t-phase HfO2 (space group P42/nmc) with 3.12 cation% Sr and 6.25 cation% Nb, stress-free, Hf29Nb2SrO64 SQS supercell, one configuration
functional: r2SCAN+rVV10
remark: not checked against measurements; the tetragonal cell is distorted, and is tetragonal only on average
mean optical permittivity: 4.84

tetragonal (P42/nmc) HfO2 with Ba on 6.25% of the cation sites and compensating vacancies on 3.12% of the O sites, clamped to the polar phase's (001) plane at -2% biaxial strain, in its own lowest orientation, one quasi-random Hf30Ba2O62 cell
functional: r2SCAN+rVV10
remark: not checked against measurements; the tetragonal cell is distorted, and is tetragonal only on average
mean optical permittivity: 4.68

polar orthorhombic (Pca21) ZrO2 with Al on 6.25% of the cation sites and H on 3.12% of the anion sites, stress-free, one quasi-random Zr30Al2O62H2 cell
functional: DFT (r2SCAN)
remark: not checked against measurements
mean optical permittivity: 4.97

tetragonal polymorph of Hf0.75Zr0.25O2 (P42/nmc) with germanium replacing 6.25% of the host cations, stress-free, Hf23Zr7Ge2O64 SQS supercell, one configuration
functional: DFT (PBEsol)
remark: not checked against measurements; the tetragonal cell is distorted, and is tetragonal only on average; the cell is held, and may deform if free
mean optical permittivity: 5.20

HfO2 with the monoclinic P21/c structure and dual cation substitution by Sc (3.12%) and V (3.12%), stress-free, Hf30ScVO64 SQS supercell, one configuration
functional: DFT (r2SCAN)
remark: not checked against measurements
mean optical permittivity: 4.68

t-ZrO2:Sc (P42/nmc) with 12.5% Sc on the cation sublattice and 3.12% charge-compensating V_O on the O sublattice, on a (111) polar-phase template at -2% epitaxial strain, in its own energetically favored orientation, one Zr28Sc4O62 quasirandom configuration
functional: DFT (PBEsol)
remark: not checked against measurements
mean optical permittivity: 5.44

Al-substituted ZrO2 in the tetragonal P42/nmc structure (6.25% of cation sites, filled layer by layer in adjacent planes normal to the polar phase's c axis) with charge-balancing vacancies on 1.56% of the O sublattice, relaxed lattice, Zr30Al2O63 simulation cell
functional: hybrid DFT (HSE06)
remark: not checked against measurements
mean optical permittivity: 4.62

polar orthorhombic (Pca21) Hf0.5Zr0.5O2 with Y on 6.25% of the cation sites and H on 3.12% of the anion sites, stress-free, one quasi-random Hf15Zr15Y2O62H2 cell
functional: hybrid DFT (HSE06)
remark: not checked against measurements
mean optical permittivity: 4.52